Calculated properties

Within r²SCAN, an O atom (bonded to 1 In and 2 Ga; to 2 In and 2 Ga without the defect; 2.60 Å from the defect) at an O vacancy (charge +2; the missing O was bonded to 1 In, 2 Ga and 1 Zn; nearest metals Zn at 2.2 Å, Ga at 2.3 Å, Ga at 2.4 Å, In at 2.5 Å and Zn at 3.4 Å) in amorphous mixed oxide of indium, gallium and zinc in the atomic proportions 3:1:2 (remark: such values missed their lab check; a learned potential made the glass) is found to have a quadrupole coupling C_Q of ¹⁷O of 5.46 MHz and a field-gradient asymmetry η of 0.23.

W on Zn's site with added H near the interface of amorphous Al2O3 on amorphous InGaZn4O7 (0.0 Å into the amorphous Al2O3 from interface 1) was studied in HSE (remark: one site in one model; the passivant doesn't stay bonded at the defect; its depth differs with its charge; not checked against measurements), where its binding energy (positive if bound) relative to interstitial H 6.9 Å into the amorphous InGaZn4O7 (Fermi level at the VBM of amorphous InGaZn4O7) equals -0.89 eV, its binding energy (positive if bound) relative to interstitial H 6.9 Å into the amorphous InGaZn4O7 (Fermi level at mid-gap of amorphous InGaZn4O7) equals -0.89 eV and its binding energy (positive if bound) relative to interstitial H 6.9 Å into the amorphous InGaZn4O7 (Fermi level at the CBM of amorphous InGaZn4O7) equals -0.53 eV.

Within DFT-LDA, vacancy-compensated Gd-doped Pca2₁ HfO2, Gd on 6.25% of cation sites and vacancies on 1.56% of O sites ((111)-oriented film at 0% epitaxial strain, biaxial, one Hf30Gd2O63 special quasirandom structure, uniform switching through the t-phase) (remark: not checked against measurements; the tetragonal structure is distorted) is found to have a switching barrier of 54.9 meV per formula unit, an energy of the reversed state relative to the start, with the dopants left in place of 21.5 meV per formula unit and a spontaneous polarization (half the charge switched along c) of 51.6 μC/cm².

Within HSE06 on r2SCAN geometries, Ga-site Si at a perfect 60° dislocation with Ga core in gallium arsenide in F-43m, No. 216 (Burgers vector 1/2⟨110⟩, line along ⟨110⟩, glide plane (111), core structure: glide set, with a 5/7 ring and a single period, one defect per 16.0 Å of line) (remark: the same calculation in r2SCAN missed its lab check in Si; includes the potential of a charged line, which depends on the cell) is found to have a binding energy to the dislocation (positive if they attract, Fermi level 0.17 eV above the valence band) of 0.42 eV and a binding energy to the dislocation (positive if they attract, Fermi level 1.08 eV above the valence band) of 1.22 eV.

An O atom (bonded to 3 Ga; 3.35 Å from the defect) at an O vacancy holding two H (charge +2; as one H on metal and a hydroxyl; the missing O was bonded to 1 Ga and 3 Zn; nearest metals Zn at 1.7 Å, Zn at 2.0 Å, Zn at 2.9 Å, Ga at 3.0 Å and Zn at 3.1 Å) in amorphous oxide of Ga and Zn in the atomic ratio 1:2 was studied in r²SCAN (remark: such values missed their lab check; a learned potential made the glass; includes a lasting rearrangement of the glass), where its quadrupole coupling C_Q of ¹⁷O equals 6.02 MHz and its field-gradient asymmetry η equals 0.30.

Within r²SCAN, the fcc Cu Σ13 (320)[001] symmetric tilt grain boundary containing Ru (1 solute atom per 0.69 nm²) (remark: not checked against measurements) is found to have a free-surface segregation energy from a substitutional site in bulk Cu (negative if bound) (solute left where the cleavage finds it) of 0.71 eV.

The Ag–N complex (Ag_Zn–N_O) in zinc oxide (charge +2, spin 1, about Cs symmetry, nucleus: O with 3 Zn at 1.92 to 1.94 Å and 1 Ag at 2.25 Å, 3.24 Å from the atom with the most spin, mean of 2 alike) was studied in DD-PBE0 on HSE06 geometries, where its isotropic ¹⁷O hyperfine coupling a equals -6.57 MHz, its axial ¹⁷O hyperfine coupling b (A∥ = a + 2b) equals -2.90 MHz, its quadrupole coupling eQVzz/h of ¹⁷O equals 2.21 MHz and its net spin on the atom (in its Voronoi cell) equals 0.032 electrons.

Within r2SCAN ΔSCF, the C–Ca complex (C_Al–Ca_Al) in corundum (alumina) (charge 0, atom: Ca with 6 O at 2.06 to 2.32 Å and 1 C at 2.99 Å, part of the defect) (remark: such values missed their lab check, which had only other elements) is found to have a core-level Ca 2p binding-energy shift (relative to Ca on Al's site at charge -1) of 0.93 eV, an initial-state part of the Ca 2p shift (relative to Ca on Al's site at charge -1) of 0.95 eV and a final-state (screening) part of the Ca 2p shift (relative to Ca on Al's site at charge -1) of -0.02 eV.

Si on Ga's site next to a vacancy of P in zinc-blende GaP in F-43m (charge +1, spin 1/2, about Cs symmetry, nucleus: Ga with 4 P at 2.35 to 2.39 Å, 3.91 Å from the atom with the most spin, mean of 2 alike) was studied in r2SCAN on HSE06 geometries (remark: this charge is never the stable one; the isotropic part lacks core polarization; in a test radical the isotropic part was over 25% off the all-electron value), where its isotropic ⁶⁹Ga hyperfine coupling a equals 84.6 MHz and its axial ⁶⁹Ga hyperfine coupling b (A∥ = a + 2b) equals 7.51 MHz.

Sb on Ga's site in wurtzite GaN in P63mc (charge +1, 1 unpaired electron, no free-carrier scattering, 1e20 defects/cm³) was studied in PBEsol (partly with r2SCAN force constants) + T-matrix and Boltzmann transport (remark: the same calculation in r2SCAN missed its lab check on dopants that give free carriers; the defect's scattering is probably a little low; leaves out scattering by the defect's spin or reorientation), where its lattice thermal conductivity at 300 K (perpendicular to c) equals 80.0 W/(m K) and its lattice thermal conductivity at 300 K (along c) equals 78.3 W/(m K).

The reaction Si-CH3 + H2S → Si-SH + CH4 of one molecule with one Si-CH3 bond in carbon-doped oxide (SiCOH) with one CH3 per Si (amorphous Si22C22O33H66 model) (one representative 1.85 Å Si–C bond, first shell of attacked Si: 3 O + 1 C, of leaving C: 3 H + 1 Si at 110°, 111° and 112° from the bond, values for the reacted structure) was studied in r2SCAN+rVV10 (remark: the glass is a bond-switching model), where its distance from the attacked Si to the molecule's S equals 2.13 Å.

The Mg–K complex (Mg_Si–K_i) in alpha-quartz silica (lowest-energy structure taken separately for each charge) was studied in r²SCAN (remark: the supercell may bias an open shell's anisotropy; depends on the cell's size; not checked against measurements), where its lowest principal value of the elastic dipole (positive if it expands the crystal) (charge 0) equals 4.8 eV, its middle principal value of the elastic dipole (positive if it expands the crystal) (charge 0) equals 7.6 eV and its highest principal value of the elastic dipole (positive if it expands the crystal) (charge 0) equals 19.1 eV.

ZnSe (F-43m) with Br on 6.25% of the Se sites (1.4×10²¹ cm⁻³) (periodic array of neutral dopants, at the undoped r2SCAN lattice, no spin-orbit coupling) was studied in HSE06 on r2SCAN geometries (remark: not checked against measurements; the sampled k-points may miss some valleys), where its Fermi level above the conduction band edge (undoped host with as many electrons in jellium) equals 1.482 eV.

Within transition-state theory on HSE06-D3(BJ)//r2SCAN+rVV10, the etch step (*Si)SiF3 + Cl(g) → *Si• + SiClF3(g) (Cl• breaking the last Si-Si back bond; once the site has reacted with 2 F2) on (110) surface of silicon with one F atop every top-layer Si atom (periodic surface cell, 1.25 nm² in area) (remark: this method missed its lab check on barriers; a barrierless path may exist; semilocal DFT tends to lower or remove radicals' barriers) is found to have a log10 of the rate constant of crossing the barrier in s⁻¹ (from the adsorbed state, 25 °C) of 4.2.

Within ωB97M-V/SMD//B3LYP-D4, the aqueous cleavage of the Si-Ge bond of SiH2(GeH3)-GeH3 (a cluster model of SiGe) by HF2⁻ (2 further explicit waters, etchant at 1 mol/L, associative path) (remark: this method missed its lab check) is found to have an electronic energy of the reactant complex relative to the separated reactants of -18.5 kJ/mol, an electronic energy of the first transition state relative to the separated reactants (Si-F forms) of 9.0 kJ/mol, an electronic energy of the first intermediate relative to the separated reactants (adduct) of 7.8 kJ/mol, an electronic energy of the second intermediate relative to the separated reactants (with the bond broken and a new group on the center) of 29.5 kJ/mol, an electronic energy of the third transition state relative to the separated reactants (Si-F forms and 2 H transfers) of 42.8 kJ/mol and an electronic energy of the product complex relative to the separated reactants of -99.5 kJ/mol.

Within r²SCAN, an O atom (bonded to 4 Zn; 2.72 Å from the defect) at interstitial H (charge -1; as H on metal; nearest metals Zn at 1.6 Å, Zn at 1.6 Å, Zn at 2.8 Å, Zn at 2.9 Å and Zn at 3.2 Å) in amorphous oxide of Ga and Zn in the atomic ratio 1:5 (remark: not checked against measurements; a learned potential made the glass; usually not the lowest form at this charge; includes a lasting rearrangement of the glass; without the cell's charged background, about 0.2 eV higher per unit of positive charge; with the core hole its sign may differ) is found to have an initial-state O 1s binding-energy shift (relative to its element's mean in the defect-free film) of -0.19 eV and an initial-state O 1s binding-energy shift (relative to the same atom without the defect) of -0.10 eV.